Simulation summary

TiW2C3 (R3m, No. 160) by r²SCAN → enthalpy of formation -0.43 eV per atom
LaPdGe (Pnma, No. 62) by r²SCAN → enthalpy of formation -0.97 eV per atom
Ag4SiO4 (P42/n) by G0W0 with spin-orbit coupling → calculated energy gap 2.00 eV
CsBO(OH)2 (Cmm2, No. 35) by r²SCAN → calculated direct band gap 5.42 eV
HfTa2 (P-3m1) by r²SCAN → average volume per atom 19.3 Å³ per atom
SbB3O6 (C2) by r²SCAN with independent particles and HSE06's gap, at 589 nm → optical birefringence at λ = 589 nm (provided ħω is below the direct bandgap) 0.166, n at 589 nm (for ħω < direct E_g) 1.81
Lu2O2ICl (P4mm) by rev-vdW-DF2 → D_calc 7.50 g cm⁻³, E_hull (compound itself excluded from the hull) 46 meV atom⁻¹
monoclinic silicon monoarsenide by r²SCAN+rVV10 → D_calc 3.74 g cm⁻³, E_hull (compound itself excluded from the hull) -35 meV atom⁻¹, E_coh per atom 4.05 eV per atom; vs observed: density = 3.76 g/cm³
Na4Ti4SnO12 (P3, No. 143) by HSE → calculated energy gap 4.31 eV
Mg2PCl (Pmc21, No. 26) by r²SCAN → shear elastic modulus 14 GPa, Young's modulus 36 GPa
Pr2MgAu5Hg2 (R-3m, No. 166) by PBEsol, Reuss's bound at 300 K → PBEsol Reuss bulk modulus K_R at room temperature 86.2 GPa
Y2Pd6B (Fm-3m) by GGA-PBEsol → average volume per atom 15.8 Å³ per atom
ScRh2B2 (P31, No. 144) by r²SCAN → current spin polarization (I_maj − I_min)/(I_maj + I_min) 0.0 %, lowest plasma frequency ω_p along any direction 1.83 eV, plasma frequency maximized over polarization directions 2.04 eV, ρ_0λ 26.6 10⁻¹⁶ Ω m², product of bulk resistivity and mean free path along the most favourable axis 23.6 10⁻¹⁶ Ω m², resistivity times electron mean free path along the axis where the product is largest 28.4 10⁻¹⁶ Ω m²
CuBeF4 (P21/c) by PBEsol+U (remark: without LO-TO splitting) → ω_max(Γ) 871 cm⁻¹
Ga3Te4Cl (P21/m) by HSE → calculated energy gap 0.67 eV
RbNaNiF6 (R3m), temperature: 300 by PET-OMat, anharmonic (SCPH), static frequency at 300 K (on a structure that the potential relaxed and DFT didn't) → static ω(Γ) of the lowest optical branch at room temperature (SCPH, MLIP) -5 cm⁻¹
Sn3SeS2 (P21/m, No. 11) by vdW-DF-cx → enthalpy of formation -0.49 eV per atom
Ba2NiIrBr (P-6m2) by GGA-PBEsol → electron-phonon resistivity at room temperature along the direction of highest conductivity 67.75 uOhm cm, ratio of the largest to the smallest principal resistivity 8.74, resistivity of a square wire of width 8 nm at room temperature 116.5 uOhm cm
HfGeS (P4/nmm, No. 129) by r²SCAN+rVV10 → energy width of the hyperbolic regime 0.56 eV, chroma C* 1, lightness L* 72, a* value 0.00, b* -1, lowest principal plasma energy 1.11 eV
SrSnN2 (R-3m, No. 166) by HSE → magnetic moment 0.00 μB/atom
Co3MnO4 (I4/mmm, No. 139) by r²SCAN+U → enthalpy of formation -1.41 eV per atom
SrGa2Ge2 (I4/mmm) by r²SCAN+rVV10 → average volume per atom 22.0 Å³ per atom
Ba(N3)2 (barium diazide) (I4/mmm, No. 139) by HSE → average volume per atom 18.4 Å³ per atom
Sc5Zr5Si6 (Amm2) by r²SCAN → magnetic moment 0.00 μB/atom
Ca2Cd2N (R-3m, No. 166) by r²SCAN → enthalpy of formation -0.58 eV per atom
BaAgSb (P63/mmc) by r²SCAN → magnetic moment 0.00 μB/atom
MgMnSeS (P4/nmm, No. 129) by r²SCAN → average volume per atom 18.9 Å³ per atom
Th2PtH4 (I4/mcm) by r²SCAN → magnetic moment 0.00 μB/atom
Li2MgCdSb2 (P-4m2) by HSE → calculated direct band gap 1.59 eV, D_calc 4.44 g cm⁻³, E_hull (compound itself excluded from the hull) 2 meV atom⁻¹
B20 PtAl by GGA-PBEsol → enthalpy of formation -1.05 eV per atom; vs observed: formation enthalpy = -47.95 kcal/mol (298 K)
YCoGe2 (Cmcm, No. 63) by r²SCAN → enthalpy of formation -0.61 eV per atom
KTlI2 (P4/mmm, No. 123) by r²SCAN+rVV10 → average volume per atom 37.3 Å³ per atom